First-principles data

According to PET-MAD-S 1.6 (machine-learned potential), AlIrRuTi (space group P4mm) has an elastic constant C44 of 99.86 GPa, a Poisson's ratio (Hill average) of 0.259, a longitudinal speed of sound in a polycrystal of 5.701 km/s, a transverse speed of sound in a polycrystal of 3.252 km/s and an elastic Debye temperature of 445.6 K. According to SevenNet-l3i5 (machine-learned potential), ordered Mg0.25Cd0.25Zn0.5O (space group P3m1) has an elastic constant C44 of 27.87 GPa, a Poisson's ratio (Hill average) of 0.370, a longitudinal speed of sound in a polycrystal of 5.562 km/s, a transverse speed of sound in a polycrystal of 2.530 km/s and an elastic Debye temperature of 357.0 K. At the MACE-MPA-0 (machine-learned potential) level, ordered Ga0.5In0.5ScO3 (space group R3) shows an elastic constant C44 of 70.76 GPa, a highest zone-centre vibration of the computed cell of 617.2 cm⁻¹, an energy of mixing from GaIn3O6 and GaSc3O6 in the R3 structure of 10.66 meV/atom, a Poisson's ratio (Hill average) of 0.309, a longitudinal speed of sound in a polycrystal of 7.109 km/s and a transverse speed of sound in a polycrystal of 3.734 km/s. According to PET-OMat-S (machine-learned potential), Ru2RhCo2 (space group R3m) has an elastic constant C44 of 120.2 GPa, a Poisson's ratio (Hill average) of 0.234, a longitudinal speed of sound in a polycrystal of 5.951 km/s, a transverse speed of sound in a polycrystal of 3.505 km/s and an elastic Debye temperature of 494.6 K. At the SevenNet-0+D3(BJ) (machine-learned potential) level, ordered ZnS0.2Se0.4Te0.4 (space group R3m) shows an elastic constant C44 of 16.02 GPa. At the MACE-MPA-0 (machine-learned potential) level, ordered CdIn1.5Al0.5O4 (space group R-3m) shows an elastic constant C44 of 45.16 GPa and a highest zone-centre vibration of the computed cell of 597.7 cm⁻¹. At the SevenNet-0+D3(BJ) (machine-learned potential) level, ordered InTe0.5Se0.5 (space group P3m1) shows an elastic constant C44 of 2.53 GPa and a Poisson's ratio (Hill average) of 0.380. According to GFN1-xTB (tight binding), Sn2CSi9 (space group P3) has an elastic constant C44 of 34.58 GPa, a highest zone-centre vibration of the computed cell of 587.2 cm⁻¹, an energy of mixing from SnSi3 and CSi3 in the P3 structure of -34.88 meV/atom, a Poisson's ratio (Hill average) of 0.308, a longitudinal speed of sound in a polycrystal of 6.851 km/s and a transverse speed of sound in a polycrystal of 3.605 km/s. At the PBE level, Ni2CeSiGe (space group I4mm) shows an elastic constant C44 of 52.69 GPa, a Poisson's ratio (Hill average) of 0.314, a longitudinal speed of sound in a polycrystal of 5.161 km/s, a transverse speed of sound in a polycrystal of 2.688 km/s and an elastic Debye temperature of 354.3 K. At the CHGNet 0.3.0 (machine-learned potential) level, CsK2ScV2O8 (space group P-3m1) shows an elastic constant C44 of 20.28 GPa, a highest zone-centre vibration of the computed cell of 930.9 cm⁻¹, an energy of mixing from Cs3ScV2O8 and K3ScV2O8 in the P-3m1 structure of -16.90 meV/atom, a Poisson's ratio (Hill average) of 0.280, a longitudinal speed of sound in a polycrystal of 4.687 km/s and a transverse speed of sound in a polycrystal of 2.589 km/s. According to MACE-MPA-0 (machine-learned potential), ordered In0.2Ga0.4Al0.4As (space group R3m) has an elastic constant C44 of 24.72 GPa, a Poisson's ratio (Hill average) of 0.310 and a Vickers hardness (empirical estimate) of 4.372 GPa. According to PBE, ordered AlP0.5Sb0.5 (space group P3m1) has an elastic constant C44 of 28.11 GPa. At the PET-OMat-S (machine-learned potential) level, Ni2Pt2Co3 (space group I4/mmm) shows an elastic constant C44 of 127.2 GPa and a Poisson's ratio (Hill average) of 0.296. At the PET-MAD-S 1.6 (machine-learned potential) level, Na2TaVO6 (space group R3) shows an elastic constant C44 of 30.01 GPa and a highest zone-centre vibration of the computed cell of 918.5 cm⁻¹. At the PET-OMAD-S (machine-learned potential) level, ZnSiN2 (space group R3m) shows an elastic constant C44 of 76.44 GPa. At the PET-OMat-S (machine-learned potential) level, SnSi5C6 (space group P3m1) shows an elastic constant C44 of 134.7 GPa.